According to DFT-r2SCAN, an O atom (neighbours Ga at 1.86 Å (which has 4 O), In at 2.10 Å (3 O), In at 2.19 Å (6 O); 2.96 Å from the defect) at an O vacancy holding one H (charge 0; as H on metal; the missing O was bonded to 2 In and 1 Zn; nearest metals Zn at 1.7 Å, In at 2.3 Å, In at 2.4 Å, Ga at 3.2 Å and Ga at 3.7 Å) in amorphous InGaZnO4 with a low mass density of 4.75 g cm⁻³ (remark: a learned potential made the glass; this form is never the stable one in HSE06) has a s-orbital spin population in the atom's PAW sphere of 0.009 electrons and a p-electron spin moment of the atom within its PAW sphere of 0.047 electrons.